DFT results

compound & space group & system & functional & result \\
\hline
CuPt$_7$ & Fm$\bar{3}$m, cubic & uniaxial strain ε = +0.5% along [110] & GFN1-xTB (tight binding) & E$_{strain}$ 0.024 meV atom⁻¹; uniaxial stress (+ tensile, − compressive) 0.111 GPa \\
ordered CdS$_{0.25}$Se$_{0.25}$Te$_{0.5}$ & P3m1, trigonal & +2% [0001] uniaxial strain, lateral dimensions fixed & Stillinger-Weber (force field) & E$_{strain}$ 3.304 meV atom⁻¹; uniaxial stress (+ tensile, − compressive) 1.749 GPa \\
CrTiCN & Cm, monoclinic & +2.4% biaxial strain in (001), no Poisson relaxation & MACE-MPA-0 (machine-learned potential) & E$_{strain}$ 14.98 meV atom⁻¹; average of the two in-plane principal stresses (tension taken as positive) 10.96 GPa \\
Fe$_6$Co$_5$Ni & Pmmm, orthorhombic & uniaxial strain ε = -0.8% along [010] & EAM (force field) & E$_{strain}$ 0.149 meV atom⁻¹; uniaxial stress (+ tensile, − compressive) -0.519 GPa \\
α-Mg$_3$Sb$_2$ & - & -2.25% biaxial strain in (0001), no Poisson relaxation & MACE-MPA-0+D3(BJ) (machine-learned potential) & E$_{strain}$ 9.038 meV atom⁻¹; average of the two in-plane principal stresses (tension taken as positive) -2.642 GPa \\
ordered Hf$_{0.25}$Ti$_{0.75}$Si & Pm, monoclinic & uniaxial strain ε = -2.4% along [001] & MACE-MPA-0 (machine-learned potential) & E$_{strain}$ 3.985 meV atom⁻¹; uniaxial stress (+ tensile, − compressive) -3.466 GPa \\
CdCu$_3$O$_4$ & Pm, monoclinic & +3.6% biaxial strain in (001), no Poisson relaxation & PET-OMat-S (machine-learned potential) & E$_{strain}$ 20.93 meV atom⁻¹; average of the two in-plane principal stresses (tension taken as positive) 6.965 GPa \\
ordered SnGePI$_{0.5}$Br$_{0.5}$ & - & isolated sheet, isotropic in-plane strain of -0.75% & PET-OMAD-S (machine-learned potential) & E$_{strain}$ 0.590 meV atom⁻¹; mean in-plane 2D stress (positive = tensile) -0.577 N/m \\
beta-tridymite SiO2 & P63/mmc & +2.4% biaxial strain in the (0001) plane & non-SCC DFTB (tight binding) & E$_{strain}$ 16.92 meV atom⁻¹; average of the two in-plane principal stresses (tension taken as positive) 6.857 GPa \\
RbHgF$_3$ & Pm$\bar{3}$m, cubic & ε$_{biax}$ = +2% in the (001) plane & CHGNet 0.3.0 (machine-learned potential) & E$_{strain}$ 3.316 meV atom⁻¹; average of the two in-plane principal stresses (tension taken as positive) 1.446 GPa \\
ordered W$_{0.5}$Mo$_{0.5}$S$_{0.5}$Se$_{1.5}$ & P3m1, trigonal & ε$_{biax}$ = -1.5% in the (0001) plane & PET-OMat-S+D3(BJ) (machine-learned potential) & E$_{strain}$ 6.232 meV atom⁻¹; average of the two in-plane principal stresses (tension taken as positive) -3.562 GPa \\
ordered LiCd$_{0.5}$Zn$_{0.5}$P & R3m, rhombohedral & ε$_{biax}$ = +2% in the (0001) plane & PET-OMAD-S (machine-learned potential) & E$_{strain}$ 5.521 meV atom⁻¹; average of the two in-plane principal stresses (tension taken as positive) 2.534 GPa \\
YScAuGa & P-43m & +1.6% biaxial strain in the (001) plane, other dimensions held & PET-OMAD-S (machine-learned potential) & E$_{strain}$ 5.569 meV atom⁻¹; average of the two in-plane principal stresses (tension taken as positive) 2.636 GPa \\
ZnIn$_2$S$_4$ & - & isolated sheet, +1.5% uniaxial strain along the shortest lattice vector & DFT (LDA) & E$_{strain}$ 0.721 meV atom⁻¹; uniaxial stress as force per unit width (positive for tension) 1.232 N/m \\
AuO2F6 & P-1 & -3% uniaxial strain along [100] & rev-vdW-DF2 & E$_{strain}$ 1.215 meV atom⁻¹; uniaxial stress (+ tensile, − compressive) -0.770 GPa \\
ordered Mg$_{0.5}$Cd$_{0.25}$Zn$_{0.25}$O & P4/mmm, tetragonal & uniaxial strain ε = +1% along [110] & DFT-PBE & E$_{strain}$ 0.623 meV atom⁻¹; uniaxial stress (+ tensile, − compressive) 1.937 GPa \\
ordered Mo$_{0.5}$W$_{0.5}$N & P3m1, trigonal & ε$_{biax}$ = +0.5% in the (10$\bar{1}$0) plane & PET-OMAD-S (machine-learned potential) & E$_{strain}$ 1.066 meV atom⁻¹; average of the two in-plane principal stresses (tension taken as positive) 3.284 GPa \\
ordered BaZr$_{0.5}$Ti$_{0.5}$O$_3$ & Fm$\bar{3}$m, cubic & uniaxial strain ε = +0.5% along [001] & DFT-PBEsol & E$_{strain}$ 0.237 meV atom⁻¹; uniaxial stress (+ tensile, − compressive) 1.335 GPa \\
ordered W$_{0.5}$Mo$_{0.5}$Te$_2$ & - & isolated sheet, isotropic in-plane strain of +0.8% & Stillinger-Weber (force field) & E$_{strain}$ 1.510 meV atom⁻¹; mean in-plane 2D stress (positive = tensile) 0.810 N/m \\
ordered Ta$_{1.5}$Nb$_{1.5}$Si$_2$ & Amm2, orthorhombic & ε$_{biax}$ = -0.8% in the (001) plane & PET-OMat-S (machine-learned potential) & E$_{strain}$ 2.155 meV atom⁻¹; average of the two in-plane principal stresses (tension taken as positive) -2.727 GPa \\
ordered Si$_{0.5}$Ge$_{0.5}$ & P3m1, trigonal & under +2.25% shear between [1$\bar{1}$00] and [0001] & DFT-PBEsol & E$_{strain}$ 1.581 meV atom⁻¹; shearing stress 1.061 GPa \\
ordered Hf$_{0.75}$Zr$_{0.25}$Se$_2$ & - & isolated sheet, +6% uniaxial strain along the shortest lattice vector & PET-MAD-S 1.6 (machine-learned potential) & E$_{strain}$ 26.37 meV atom⁻¹; uniaxial stress as force per unit width (positive for tension) 3.341 N/m \\
rutile TiO$_2$ & P4$_2$/mnm, tetragonal & ε$_{biax}$ = +2.4% in the (001) plane & GFN1-xTB (tight binding) & E$_{strain}$ 7.207 meV atom⁻¹; average of the two in-plane principal stresses (tension taken as positive) 4.909 GPa \\
Y2ScAlN4 & R-3m & +0.5% biaxial strain in the (10-10) plane & PET-OMat-S (machine-learned potential) & E$_{strain}$ 0.598 meV atom⁻¹; average of the two in-plane principal stresses (tension taken as positive) 1.560 GPa \\
Sr$_2$ScTaO$_6$ & P4/mmm, tetragonal & under +3.6% shear between [110] and [001] & DFT (LDA) & E$_{strain}$ 4.029 meV atom⁻¹; shearing stress 2.817 GPa \\
NbSiC$_2$ & P3m1, trigonal & uniaxial strain ε = -0.75% along [1$\bar{1}$00] & CHGNet 0.3.0 (machine-learned potential) & E$_{strain}$ -0.459 meV atom⁻¹; uniaxial stress (+ tensile, − compressive) -0.558 GPa \\
Hf2TiNb3N6 & P3m1 & +1.5% uniaxial strain along [11-20] & PET-OMAD-S (machine-learned potential) & E$_{strain}$ 2.337 meV atom⁻¹; uniaxial stress (+ tensile, − compressive) 4.595 GPa \\
ordered In$_{0.5}$Ga$_{0.5}$P & Pmn2$_1$, orthorhombic & under +1.5% shear between [001] and [100] & PET-OMAD-S+D3(BJ) (machine-learned potential) & E$_{strain}$ 0.490 meV atom⁻¹; shearing stress 0.462 GPa \\
ordered In$_{0.5}$Al$_{0.5}$P$_{0.5}$As$_{0.5}$ & R3m, rhombohedral & ε$_{biax}$ = +2% in the (10$\bar{1}$0) plane & PET-MAD-S 1.6 (machine-learned potential) & E$_{strain}$ 7.345 meV atom⁻¹; average of the two in-plane principal stresses (tension taken as positive) 2.407 GPa \\
sphene (CaTiSiO$_5$) & C2/c, monoclinic & +4.5% biaxial strain in (100), no Poisson relaxation & DFT (LDA) & E$_{strain}$ 50.14 meV atom⁻¹; average of the two in-plane principal stresses (tension taken as positive) 14.51 GPa \\
ordered Sn$_{0.25}$Ge$_{0.75}$ & P6$_3$mc, hexagonal & +3% [0001] uniaxial strain, lateral dimensions fixed & GFN1-xTB (tight binding) & E$_{strain}$ 8.073 meV atom⁻¹; uniaxial stress (+ tensile, − compressive) 3.168 GPa \\
Cd3Hg2S3Se2 & R3m & -0.5% biaxial strain in the (0001) plane & PET-MAD-S 1.6+D3(BJ) (machine-learned potential) & E$_{strain}$ 0.321 meV atom⁻¹; average of the two in-plane principal stresses (tension taken as positive) -0.401 GPa \\